| crystal | space group | method | mean electron mass [m_e] |
|---|---|---|---|
| Rb3Pu(PO4)2 | C2/m, No. 12 | r2SCAN | 19.00 |
| arsenic oxychloride | P2_1/c, No. 14 | r2SCAN+rVV10 | 0.44 |